DFT results

* TiS3, neutral S vacancy (VS) (4-fold site) in a sheet, 32-atom supercell: hybrid DFT (HSE06) (remark: doubtful) ionization potential 5.00 eV